Calculated properties

hcp aluminum
functional: DFT (PBEsol)
a-axis lattice constant: 2.817 angstrom
c: 4.753 angstrom
crystallographic density D_x: 2.744 g/cc
mean nearest-neighbor separation: 2.817 angstrom
average distance from Al to its 12 nearest neighbors: 2.848 angstrom
expt.: Al (Fm-3m): density = 2.7 g/cm³ (cast)